Calculated properties

Co2Ni3Al5 [C2/m]; hybrid DFT (HSE06); energy of formation: -0.56 eV per atom
monoclinic Sc2CrC2 (scandium chromium carbide) [C2/m]; DFT (r2SCAN); density of states within about 0.4 eV of the Fermi level: 0.565 states/eV per atom
rhombohedral AgSnCl3 (silver tin chloride) [R-3]; hybrid DFT (HSE06); lattice constant a: 7.347 Å; lattice constant c: 18.33 Å; density: 3.871 g/cm³; mean distance to the nearest neighbour: 2.673 Å; shortest distance between two atoms: 2.664 Å
tetragonal Ba3Hf2O7 (barium hafnium oxide) [I4/mmm], strontium atom occupying a barium lattice site (SrBa) (9-fold site), 1 out of 6; DFT (PBEsol); substitution energy: 0.10 eV
MoSi2-type OsAl2(100) surface, 9.5 Å thick film; DFT (r2SCAN); surface energy: 2.99 J/m²
tetragonal InAl2P2Sb [I-4m2]; hybrid DFT (HSE06); calculated band gap: 1.63 eV
orthorhombic rubidium pentafluoroantimonate(III) [Cmcm], (001) face, 16.9 Å thick film; DFT-LDA; calculated band gap: 4.30 eV
trigonal intermetallic CsNa2Bi [P-3m1], neutral bismuth vacancy (VBi), supercell size: 32 atoms, reference: pure elements; DFT (PBEsol); defect formation energy: 2.39 eV